formula; space group; theory; result; experiment
CO2; Fddd; DFT-PBEsol; "density 2.995 g/cm³; mean distance to the nearest neighbour 1.373 Å; lattice constant a 3.913 Å; lattice constant b 8.109 Å; lattice constant c 12.30 Å; mean distance from the C site to its 4 nearest neighbours 1.381 Å"; CO2 (solid, Pa-3): density 1.56 g/cm³ (solid)
TiSi2C3; P3m1; DFT-PBEsol; "density 3.457 g/cm³; mean distance to the nearest neighbour 1.913 Å; lattice constant a 3.143 Å; lattice constant c 7.862 Å; mean distance from the Ti site to its 4 nearest neighbours 2.005 Å"; -
GeTiCSn; #25; DFT-PBE; "density 5.321 g/cm³; mean distance to the nearest neighbour 2.218 Å; lattice constant a 3.446 Å; lattice constant b 3.461 Å; lattice constant c 6.574 Å; mean distance from the Ti site to its 2 nearest neighbours 2.017 Å"; -
W4SeTe7; #156; rev-vdW-DF2; "density 9.522 g/cm³; mean distance to the nearest neighbour 2.707 Å; lattice constant a 3.506 Å; lattice constant c 27.98 Å; mean distance from the W site to its 6 nearest neighbours 2.714 Å"; -